Computed values

Sr2HfTiO6 (strontium hafnium titanium oxide) (space group I4/m, no. 87), -1% biaxial strain in the (001) plane | DFT (PBEsol) | strain component in the direction normal to (001): 0.646 %
ZrMoCoSi2 (zirconium molybdenum cobalt silicide) (space group I-4m2, no. 119), +0.5% biaxial strain in the (001) plane | DFT (PBEsol) | strain component in the direction normal to (001): -0.572 %
CoPtNi2Al4 intermetallic (space group I4/mmm, no. 139), -1.5% biaxial strain in the (001) plane | DFT (PBE) | strain component in the direction normal to (001): 2.302 %
SnGeO2 (space group P4/nmm, no. 129), +1.5% biaxial strain in the (001) plane | rVV10 | strain component in the direction normal to (001): -1.094 %
AlGa2PAs2 (space group I-4m2, no. 119), +3% biaxial strain in the (001) plane | DFT (PBE) | strain component in the direction normal to (001): -2.670 %
SrSbP (space group P4/nmm, no. 129), +0.8% biaxial strain in the (001) plane | r2SCAN meta-GGA | strain component in the direction normal to (001): -0.144 %
chalcopyrite MgSiN2 (space group I-42d), +0.75% biaxial strain in the (001) plane | DFT (PBE) | strain component in the direction normal to (001): -1.144 %
BiFeO3 (space group P4mm), +1.5% biaxial strain in the (001) plane | rev-vdW-DF2 | strain component in the direction normal to (001): -2.019 %
CaIn2Si2 (calcium indium silicide) (space group P4mm, no. 99), +1% biaxial strain in the (001) plane | r2SCAN meta-GGA | strain component in the direction normal to (001): -0.591 %
tetragonal SnO, -1.6% biaxial strain in the (001) plane | PBE+D3(BJ) | strain component in the direction normal to (001): 0.949 %
NbAg intermetallic (space group P4/nmm, no. 129), +1% biaxial strain in the (001) plane | r2SCAN meta-GGA | strain component in the direction normal to (001): -1.009 %
AlIn2NSb2 (space group I-4m2, no. 119), -2% biaxial strain in the (001) plane | DFT (PBEsol) | strain component in the direction normal to (001): 3.466 %
MgCd2ZnSe4 (magnesium cadmium zinc selenide) (space group I-4, no. 82), +1.2% biaxial strain in the (001) plane | DFT (PBE) | strain component in the direction normal to (001): -1.544 %
ScPO4 (space group I-4, no. 82), +0.8% biaxial strain in the (001) plane | DFT (PBE) | strain component in the direction normal to (001): -1.263 %
L10 PtFe (space group P4/mmm, no. 123), -1% biaxial strain in the (001) plane | DFT-LDA | strain component in the direction normal to (001): 1.003 %
SiC3 (space group P-4m2), +1.5% biaxial strain in the (001) plane | DFT (PBEsol) | strain component in the direction normal to (001): -0.635 %
Mg4SSeTe2 (space group P-42m, no. 111), +1% biaxial strain in the (001) plane | DFT (PBEsol) | strain component in the direction normal to (001): -1.535 %
CaMnFeP2 (calcium manganese iron phosphide) (space group I-4m2, no. 119), +2% biaxial strain in the (001) plane | DFT (PBEsol) | strain component in the direction normal to (001): -1.712 %
NaBiS2 (sodium bismuth sulfide) (space group I41/amd, no. 141), -1% biaxial strain in the (001) plane | DFT (PBEsol) | strain component in the direction normal to (001): 0.449 %
Mn3FeNi12 intermetallic (space group P4/mmm, no. 123), +1.5% biaxial strain in the (001) plane | DFT-LDA | strain component in the direction normal to (001): -1.798 %
ZrHfO4 (zirconium hafnium oxide) (space group I-4m2, no. 119), -1.5% biaxial strain in the (001) plane | DFT (PBEsol) | strain component in the direction normal to (001): 2.004 %
NaBiTi2O6 (sodium bismuth titanium oxide) (space group P4mm, no. 99), +1% biaxial strain in the (001) plane | DFT-LDA | strain component in the direction normal to (001): -1.495 %
TiNbCuAl5 intermetallic (space group P4/mmm, no. 123), -2% biaxial strain in the (001) plane | r2SCAN meta-GGA | strain component in the direction normal to (001): 1.107 %
Ta4C5 (tantalum carbide) (space group I4/m, no. 87), -1% biaxial strain in the (001) plane | DFT (PBE) | strain component in the direction normal to (001): 0.414 %
PdPb2 intermetallic (space group I4/mcm, no. 140), +0.5% biaxial strain in the (001) plane | r2SCAN meta-GGA | strain component in the direction normal to (001): -0.469 %
BaSrIrO4 (barium strontium iridium oxide) (space group I4mm, no. 107), +1.6% biaxial strain in the (001) plane | DFT (PBEsol) | strain component in the direction normal to (001): -0.877 %
HfZrCu2Si4 (hafnium zirconium copper silicide) (space group P4mm, no. 99), -2% biaxial strain in the (001) plane | DFT (PBE) | strain component in the direction normal to (001): 2.031 %
CoF2 (space group P42/mnm), -1.2% biaxial strain in the (001) plane | r2SCAN meta-GGA | strain component in the direction normal to (001): 1.109 %
Sr3ZrHf2O9 (strontium zirconium hafnium oxide) (space group P4/mmm, no. 123), +3% biaxial strain in the (001) plane | DFT (PBEsol) | strain component in the direction normal to (001): -1.141 %
ReMn5Pt2 intermetallic (space group P4/mmm, no. 123), -3% biaxial strain in the (001) plane | DFT (PBE) | strain component in the direction normal to (001): 2.375 %
chalcopyrite GaCuSe2, -0.75% biaxial strain in the (001) plane | DFT-LDA | strain component in the direction normal to (001): 0.923 %
TiTaAl6 intermetallic (space group P4/mmm, no. 123), +0.5% biaxial strain in the (001) plane | DFT (PBE) | strain component in the direction normal to (001): -0.195 %